Computed values

## Re$_{3}$Ni$_{4}$Ir in P-6m2
r²SCAN results
formation energy: 0.02 eV per atom

## CaTi$_{2}$O$_{4}$ in Cmcm
r²SCAN+U+rVV10 results
formation energy: -3.30 eV per atom